chalcopyrite zinc silicon nitride, under biaxial strain of +3% in the (110) plane; HSE; theoretical smallest direct gap: 4.574 eV; energy relative to the unstrained cell: 24.99 meV/atom; mean in-plane stress, positive in tension: 12.57 GPa
LiK2I2Br (No. 71); HSE12; theoretical smallest direct gap: 5.350 eV